Calculated properties

polar orthorhombic (Pca21) HfO2 with Y on 6.25% of the cation sites and compensating vacancies on 1.56% of the O sites ((001) film at -1% biaxial strain, one quasi-random Hf30Y2O63 cell, single domain, axis 1 the long one and 3 along the polarization as counted from fluorite) was studied in r²SCAN+rVV10 (remark: not checked against measurements), where its piezoelectric modulus d33,f of a laterally clamped film along the surface normal equals -2.67 pm/V. wurtzite-structure Al₀.₇₅Sc₀.₂₅N with 6.25% cation-site occupancy by silicon and 2.08% charge-compensating metal-site vacancies ((0001) film at +3% biaxial strain, one quasi-random Al32Sc12Si3N48 cell, single domain) was studied in DFT-PBEsol (remark: the same calculation in r2SCAN+rVV10 missed its lab check; functionals disagree widely), where its piezoelectric modulus d33,f of a laterally clamped film along the surface normal equals 35.68 pm/V. Within DFT (r2SCAN), (Ca, Si)-codoped w-AlN with Ca on 16.7% and Si on 16.7% of cation sites ((0001) film at 0% biaxial strain, one quasi-random Al32Ca8Si8N48 cell, single domain) (remark: the same calculation in r2SCAN+rVV10 missed its lab check) is found to have a piezoelectric modulus d33,f of a laterally clamped film along the surface normal of 2.95 pm/V. wurtzite Al0.67Sc0.33N with Y on 8.33% of the cation sites ((0001) film at -3% biaxial strain, one quasi-random Al28Sc16Y4N48 cell, single domain) was studied in r²SCAN+rVV10 (remark: this method missed its lab check), where its piezoelectric modulus d33,f of a laterally clamped film along the surface normal equals 6.77 pm/V. La-doped wurtzite Al₀.₇₅Sc₀.₂₅N with La on 8.33% of cation sites ((0001) film at -3% biaxial strain, one quasi-random Al32Sc12La4N48 cell, single domain) was studied in r²SCAN+rVV10 (remark: this method missed its lab check), where its piezoelectric modulus d33,f of a laterally clamped film along the surface normal equals 6.23 pm/V. Gd-substituted polar orthorhombic Hf₀.₅Zr₀.₅O₂ with Gd on 6.25% of cation sites and 1.56% of the O sites vacant to compensate it ((111) film at 0% biaxial strain, one quasi-random Hf15Zr15Gd2O63 cell, single domain, axis 1 the long one and 3 along the polarization as counted from fluorite) was studied in r²SCAN+rVV10 (remark: not checked against measurements), where its piezoelectric modulus d33,f of a laterally clamped film along the surface normal equals -2.37 pm/V. Within DFT-PBEsol, B-doped wurtzite Al₀.₆₇Sc₀.₃₃N with B on 16.7% of cation sites ((0001) film at 0% biaxial strain, one quasi-random Al24Sc16B8N48 cell, single domain) (remark: the same calculation in r2SCAN+rVV10 missed its lab check) is found to have a piezoelectric modulus d33,f of a laterally clamped film along the surface normal of 14.79 pm/V. Within r²SCAN+rVV10, Sr-substituted polar orthorhombic Hf₀.₅Zr₀.₅O₂ with Sr on 3.12% of cation sites and 1.56% of the O sites vacant to compensate it ((001) film at +2% biaxial strain, one quasi-random Zr16Hf15SrO63 cell, single domain, axis 1 the long one and 3 along the polarization as counted from fluorite) (remark: not checked against measurements) is found to have a piezoelectric modulus d33,f of a laterally clamped film along the surface normal of -6.19 pm/V. Within DFT (r2SCAN), Al-substituted polar orthorhombic ZrO₂ with Al on 6.25% of cation sites and 1.56% of the O sites vacant to compensate it ((001) film at -1% biaxial strain, one quasi-random Zr30Al2O63 cell, single domain, axis 1 the long one and 3 along the polarization as counted from fluorite) (remark: not checked against measurements) is found to have a piezoelectric modulus d33,f of a laterally clamped film along the surface normal of -2.77 pm/V. Within DFT (r2SCAN), (Ca, Ti)-codoped w-AlN with Ca on 16.7% and Ti on 16.7% of cation sites ((0001) film at +2% biaxial strain, one quasi-random Al32Ca8Ti8N48 cell, single domain) (remark: the same calculation in r2SCAN+rVV10 missed its lab check) is found to have a piezoelectric modulus d33,f of a laterally clamped film along the surface normal of 8.88 pm/V. Within DFT-PBEsol, Mg-substituted polar orthorhombic HfO₂ with Mg on 3.12% of cation sites and 1.56% of the O sites vacant to compensate it ((111) film at +3% biaxial strain, one quasi-random Hf31MgO63 cell, single domain, axis 1 the long one and 3 along the polarization as counted from fluorite) (remark: not checked against measurements; functionals disagree widely) is found to have a piezoelectric modulus d33,f of a laterally clamped film along the surface normal of 4.16 pm/V. Within r²SCAN+rVV10, In-doped wurtzite GaN with In on 33.3% of cation sites ((0001) film at +3% biaxial strain, one quasi-random Ga32In16N48 cell, single domain) (remark: this method missed its lab check) is found to have a piezoelectric modulus d33,f of a laterally clamped film along the surface normal of 5.27 pm/V. HfO₂ in the polar orthorhombic Pca2_1 structure with La replacing 12.5% and Ti replacing 6.25% of the cations, charge-balanced by vacancies on 3.12% of the O sites (stress-free, one quasi-random Hf26La4Ti2O62 cell, single domain, axis 1 the long one and 3 along the polarization as counted from fluorite) was studied in DFT-PBEsol (remark: not checked against measurements; the polar phase is strongly distorted; functionals disagree widely), where its d33,f of a substrate-clamped film along the c axis equals -4.85 pm/V. Within r²SCAN+rVV10, Y-substituted polar orthorhombic Hf₀.₅Zr₀.₅O₂ with Y on 12.5% of cation sites and 3.12% of the O sites vacant to compensate it ((111) film at +2% biaxial strain, one quasi-random Hf14Zr14Y4O62 cell, single domain, axis 1 the long one and 3 along the polarization as counted from fluorite) (remark: not checked against measurements; the polar phase is strongly distorted) is found to have a piezoelectric modulus d33,f of a laterally clamped film along the surface normal of 3.26 pm/V. (Mg, Hf)-codoped w-GaN with Mg on 8.33% and Hf on 8.33% of cation sites ((0001) film at +2% biaxial strain, one quasi-random Ga40Mg4Hf4N48 cell, single domain) was studied in DFT-PBEsol (remark: the same calculation in r2SCAN+rVV10 missed its lab check), where its piezoelectric modulus d33,f of a laterally clamped film along the surface normal equals 5.83 pm/V. Mg-substituted polar orthorhombic Hf₀.₅Zr₀.₅O₂ with Mg on 3.12% of cation sites and 1.56% of the O sites vacant to compensate it ((001) film at -1% biaxial strain, one quasi-random Zr16Hf15MgO63 cell, single domain, axis 1 the long one and 3 along the polarization as counted from fluorite) was studied in DFT (r2SCAN) (remark: not checked against measurements), where its piezoelectric modulus d33,f of a laterally clamped film along the surface normal equals -2.09 pm/V. Within DFT (r2SCAN), La-substituted polar orthorhombic ZrO₂ with La on 12.5% of cation sites and 3.12% of the O sites vacant to compensate it ((001) film at +2% biaxial strain, one quasi-random Zr28La4O62 cell, single domain, axis 1 the long one and 3 along the polarization as counted from fluorite) (remark: not checked against measurements; the polar phase is strongly distorted) is found to have a piezoelectric modulus d33,f of a laterally clamped film along the surface normal of -2.51 pm/V. Within DFT-PBEsol, Ga-doped wurtzite Al₀.₇₅Sc₀.₂₅N with Ga on 8.33% of cation sites ((0001) film at -3% biaxial strain, one quasi-random Al32Sc12Ga4N48 cell, single domain) (remark: the same calculation in r2SCAN+rVV10 missed its lab check) is found to have a piezoelectric modulus d33,f of a laterally clamped film along the surface normal of 4.23 pm/V. Within DFT (LDA), Ca-substituted polar orthorhombic Hf₀.₅Zr₀.₅O₂ with Ca on 3.12% of cation sites and 1.56% of the O sites vacant to compensate it ((001) film at -2% biaxial strain, one quasi-random Zr16Hf15CaO63 cell, single domain, axis 1 the long one and 3 along the polarization as counted from fluorite) (remark: not checked against measurements; functionals disagree widely) is found to have a piezoelectric modulus d33,f of a laterally clamped film along the surface normal of -2.28 pm/V. Er-doped wurtzite GaN with Er on 50% of cation sites (stress-free, one quasi-random Ga24Er24N48 cell, single domain) was studied in hybrid DFT (HSE06) (remark: the same calculation in r2SCAN+rVV10 missed its lab check), where its d33,f of a substrate-clamped film along the c axis equals 14.34 pm/V. wurtzite AlN with Mg on 8.33% of the cation sites and Hf on 8.33% of the cation sites ((0001) film at -2% biaxial strain, one quasi-random Al40Mg4Hf4N48 cell, single domain) was studied in DFT-PBEsol (remark: the same calculation in r2SCAN+rVV10 missed its lab check), where its piezoelectric modulus d33,f of a laterally clamped film along the surface normal equals 4.65 pm/V. Within DFT (LDA), Lu-substituted polar orthorhombic ZrO₂ with Lu on 6.25% of cation sites and 1.56% of the O sites vacant to compensate it ((111) film at 0% biaxial strain, one quasi-random Zr30Lu2O63 cell, single domain, axis 1 the long one and 3 along the polarization as counted from fluorite) (remark: not checked against measurements) is found to have a piezoelectric modulus d33,f of a laterally clamped film along the surface normal of -1.13 pm/V. Within DFT (LDA), wurtzite AlN with In on 33.3% of the cation sites ((0001) film at +2% biaxial strain, one quasi-random Al32In16N48 cell, single domain) (remark: the same calculation in r2SCAN+rVV10 missed its lab check) is found to have a piezoelectric modulus d33,f of a laterally clamped film along the surface normal of 6.02 pm/V. Within r²SCAN+rVV10, Y-doped wurtzite GaN with Y on 16.7% of cation sites ((0001) film at +3% biaxial strain, one quasi-random Ga40Y8N48 cell, single domain) (remark: this method missed its lab check) is found to have a piezoelectric modulus d33,f of a laterally clamped film along the surface normal of 7.49 pm/V. (Zn, Ti)-codoped w-AlN with Zn on 8.33% and Ti on 8.33% of cation sites ((0001) film at -2% biaxial strain, one quasi-random Al40Zn4Ti4N48 cell, single domain) was studied in r²SCAN+rVV10 (remark: this method missed its lab check), where its piezoelectric modulus d33,f of a laterally clamped film along the surface normal equals 3.33 pm/V. polar orthorhombic (Pca21) ZrO2 with Gd on 6.25% of the cation sites, Ga on 6.25% of the cation sites and compensating vacancies on 3.12% of the O sites (stress-free, one quasi-random Zr28Gd2Ga2O62 cell, single domain, axis 1 the long one and 3 along the polarization as counted from fluorite) was studied in hybrid DFT (HSE06) (remark: not checked against measurements; functionals disagree widely), where its d33,f of a substrate-clamped film along the c axis equals 9.65 pm/V. Within DFT-PBEsol, B-doped wurtzite Al₀.₆₇Sc₀.₃₃N with B on 8.33% of cation sites ((0001) film at -3% biaxial strain, one quasi-random Al28Sc16B4N48 cell, single domain) (remark: the same calculation in r2SCAN+rVV10 missed its lab check) is found to have a piezoelectric modulus d33,f of a laterally clamped film along the surface normal of 6.72 pm/V. Within r²SCAN+rVV10, polar orthorhombic (Pca21) ZrO2 with Y on 6.25% of the cation sites and Ta on 6.25% of the cation sites ((001) film at +2% biaxial strain, one quasi-random Zr28Y2Ta2O64 cell, single domain, axis 1 the long one and 3 along the polarization as counted from fluorite) (remark: not checked against measurements) is found to have a piezoelectric modulus d33,f of a laterally clamped film along the surface normal of -7.21 pm/V. Within r²SCAN+rVV10, La-doped wurtzite AlN with La on 33.3% of cation sites ((0001) film at +3% biaxial strain, one quasi-random Al32La16N48 cell, single domain) (remark: this method missed its lab check) is found to have a piezoelectric modulus d33,f of a laterally clamped film along the surface normal of 6.39 pm/V. ZrO₂:(Al,Nb) in the polar Pca2₁ phase, on 12.5% and 12.5% of cation sites respectively (stress-free, one quasi-random Zr24Al4Nb4O64 cell, single domain, axis 1 the long one and 3 along the polarization as counted from fluorite) was studied in r²SCAN+rVV10 (remark: not checked against measurements), where its d33,f of a substrate-clamped film along the c axis equals -5.41 pm/V. Sc-doped wurtzite GaN with Sc on 50% of cation sites ((0001) film at 0% biaxial strain, one quasi-random Ga24Sc24N48 cell, single domain) was studied in r²SCAN+rVV10 (remark: this method missed its lab check), where its piezoelectric modulus d33,f of a laterally clamped film along the surface normal equals 18.40 pm/V. Gd-doped wurtzite AlN with Gd on 8.33% of cation sites ((0001) film at +1% biaxial strain, one quasi-random Al44Gd4N48 cell, single domain) was studied in DFT (LDA) (remark: the same calculation in r2SCAN+rVV10 missed its lab check), where its piezoelectric modulus d33,f of a laterally clamped film along the surface normal equals 6.70 pm/V.